Calculated properties

Within TASK, a near-interface hydrogen interstitial in a-Al₂O₃/bixbyite-In₂O₃(001) (7.3 Å into the bixbyite In2O3 from interface 1, bonded to 1 O at charge +1, bonded to 2 In at charge -1) (remark: one site in one model; a metastable level in HSE06; the same calculation in HSE06 missed its lab check) is found to have an ε(0/-1) − E_VBM of bixbyite In₂O₃ of 1.64 eV. a regular Ga-O bond near the interface of amorphous Al2O3 on amorphous InGaZnO4 (1.1 Å into the amorphous InGaZnO4 from interface 2, total charge 0, reaction: Ga-O + H2 → Ga-H + H-O) was studied in HSE06 + transition-state theory with a kT/h prefactor (remark: one path at one site in one model; may include a change elsewhere in the stack; not checked against measurements), where its log₁₀ of the forward reaction rate (s⁻¹) including zero-point energy at 125 °C equals 6.4 and its log₁₀ of the forward reaction rate (s⁻¹) including zero-point energy at 400 °C equals 9.3.